Computed values

W on the Si site at the (112)[1-10] symmetric tilt grain boundary in C11b MoSi2, substituted for Si where the boundary is most open, one solute atom per 0.82 nm² of grain boundary by r2SCAN (remark: not checked against measurements) -> segregation energy from a substitutional site in bulk MoSi2 (negative if bound) -1.12 eV